Calculated properties

Formula, Theory, Remark, "d_min(Mo–Si), adsorbate Mo to surface Si [angstrom]", Shortest bond from adsorbate Mo to surface Mo [angstrom], "d_min(Cl–Si), adsorbate Cl to surface Si [angstrom]", "d_min(Cl–Mo), adsorbate Cl to surface Mo [angstrom]", Longest Mo-Cl bond length in the adsorbate [angstrom]
MoCl₅(ads) on hex. MoSi₂(10-11) (Si-term.), rev-vdW-DF2, the surface itself rearranges, 2.53, 3.23, 2.19, 2.50, 2.58